Calculated properties

Calculations on LaPdGa3 (I-4m2) with r²SCAN yield a V_zz at the La nucleus of 3.29 ×10²¹ V/m², an asymmetry parameter of the electric field gradient at La of 0.00, a La quadrupolar coupling constant C_Q (absolute value) of 16.4 MHz, a highest ν_NQR(La) of 3.51 MHz, a V_zz at the Pd nucleus of -3.32 ×10²¹ V/m² and an asymmetry parameter of the electric field gradient at Pd of 0.00. Calculations on Zr5C4O (Immm) with r²SCAN yield a σ_abs/V for a small spherical nanoparticle in water at λ = 400–700 nm of 14 μm²/μm³ and a σ_abs/V for a small spherical nanoparticle in water at λ = 700–1350 nm of 13 μm²/μm³. With r²SCAN, we obtain for Cs2AlU3O12 (R-3m) an Al 3p projected DOS at the Fermi level (states/eV per Al atom) of 0.004, a U 6d projected DOS at the Fermi level (states/eV per U atom) of 0.010, a U 5f projected DOS at the Fermi level (states/eV per U atom) of 0.26 and an O 2p projected DOS at the Fermi level (states/eV per O atom) of 0.53. With r²SCAN, we obtain for SrMg8Rh4 (I4/mmm) an interband ε_2 at 3 eV of 12 and an interband ε_2 at 5 eV of 3.4. With r²SCAN, we obtain for Ti4PdN2 (Cmcm) a Drude plasma energy ħΩ_p of 3.21 eV, a √⟨v_F²⟩ of 2.88 ×10⁵ m/s, a bulk resistivity × electron mean free path of 14.6 ×10⁻¹⁶ Ω m², a lowest free-carrier plasma energy of 2.00 eV, a largest principal value of ω_p of 4.22 eV and a ρλ product along the best axis of 9.05 ×10⁻¹⁶ Ω m². With r²SCAN+rVV10, we obtain for SrPtBi3 (Pmn2_1) an average Bader volume per Sr atom of 21.1 Å³, an average Bader volume per Pt atom of 27.4 Å³ and an average Bader volume per Bi atom of 33.5 Å³. With r²SCAN, we obtain for ordered Sr2NBr0.2Cl0.8 (R-3m) an atomic volume of 23 Å^3/atom. Calculations on YRhCuGe2 (I-4m2) with r²SCAN yield an Y 4d projected DOS at the Fermi level (states/eV per Y atom) of 0.87, a Rh 4d projected DOS at the Fermi level (states/eV per Rh atom) of 1.08, a Cu 3d projected DOS at the Fermi level (states/eV per Cu atom) of 0.23, a Ge 4s projected DOS at the Fermi level (states/eV per Ge atom) of 0.046 and a Ge 4p projected DOS at the Fermi level (states/eV per Ge atom) of 0.40. Calculations on Hf2TiNi4Sb4 (I-42m) with r²SCAN + spin-orbit coupling yield an energy separation of the spin-split valence bands of 2 meV, a spin-splitting parameter α of the valence band of 0.10 eV Å and a conduction-band spin splitting of 8 meV. With r²SCAN, we obtain for Mo3AlB4 (Pmmm) an interband ε_2 at 3 eV of 17 and an interband ε_2 at 5 eV of 12. With r²SCAN, we obtain for MgAuP (P3m1) a reflectance at a wavelength of 450 nm of 31 %, a reflectance at a wavelength of 550 nm of 26 %, a reflectance at a wavelength of 633 nm of 27 % and a reflectance at a wavelength of 650 nm of 27 %. With r²SCAN, we obtain for Ra2AcIrO6 (C2/m) a DOS at E_F with SOC of 0.13 per eV per atom.